DFT results

amorphous InGaZnO$_4$ cooled from the melt at 270 K/ps, In atom (neighbours O at 2.06, 2.15, 2.15, 2.15 and 2.23 Å; nearest metal Zn at 3.01 Å; 2.72 Å from the defect) at interstitial H (charge 0; as H on metal; nearest metals Zn at 1.8 Å, In at 2.1 Å, In at 2.7 Å, Ga at 3.2 Å and In at 3.5 Å) | LAK on r²SCAN geometries (remark: a learned potential made the glass; the structure isn't a minimum in HSE06; the isotropic part lacks core polarization; this form is never the stable one in HSE06) | isotropic ¹¹⁵In hyperfine coupling: -70.4 MHz | principal ¹¹⁵In hyperfine value (smallest in size): -68.4 MHz | principal ¹¹⁵In hyperfine value (middle in size): -70.3 MHz | principal ¹¹⁵In hyperfine value (largest in size): -72.5 MHz